Simulation summary

Q: What does r2SCAN give for an In atom (bonded to 6 O at 2.11 to 2.19 Å) in amorphous In-Zn oxide (In:Zn = 5:1) (defect-free, quenched sample 5) (remark: such values missed their lab check, which had only other elements; a learned potential made the glass)?
A: The quadrupole coupling C_Q of ¹¹⁵In is 98 MHz and the field-gradient asymmetry η is 0.46.

Q: What does LAK on r²SCAN geometries give for an In atom (bonded to 5 O; 3.42 Å from the defect) at an O vacancy with one H 2.5 Å away (charge -1; as H on metal; the missing O was bonded to 3 In; the metals nearest to the vacant site are In at 1.7 Å, In at 2.0 Å, In at 2.5 Å, In at 3.3 Å and In at 4.0 Å) in a-In2O3 (remark: such values missed their lab check, which had only other elements; a learned potential made the glass; it may ionize in a larger cell; metals trap two of the electrons, and in HSE06 such forms are almost never as stable as charge +1)?
A: The quadrupole coupling C_Q of ¹¹⁵In is 309 MHz.

Task: estimate the r2SCAN result for an In atom (bonded to 6 O; 3.87 Å from the defect) at an O vacancy holding two H (charge +2; as one H on metal and a hydroxyl; the missing O was bonded to 1 In and 2 Ga; nearest metals Ga at 2.0 Å, Ga at 2.1 Å, In at 2.4 Å, In at 3.0 Å and Ga at 3.7 Å) in amorphous In-Ga mixed oxide with a molar In-to-Ga ratio of 2:1 (remark: such values missed their lab check, which had only other elements; a learned potential made the glass).
Answer: quadrupole coupling C_Q of ¹¹⁵In 198 MHz and field-gradient asymmetry η 0.76

Task: estimate the r2SCAN result for an In atom (bonded to 6 O; 3.94 Å from the defect) at an O vacancy holding one H (charge +1; as H on metal; the missing O was bonded to 3 In and 1 Zn; nearest metals Zn at 2.0 Å, In at 2.1 Å, In at 2.2 Å, In at 2.8 Å and In at 3.5 Å) in amorphous In-Zn mixed oxide with a molar In-to-Zn ratio of 2:1 (remark: such values missed their lab check, which had only other elements; a learned potential made the glass).
Answer: quadrupole coupling C_Q of ¹¹⁵In 224 MHz and field-gradient asymmetry η 0.33